[r2SCAN] trigonal Li-La-Bi compound Li3LaBi2 (#164): formation energy = -0.89 eV/atom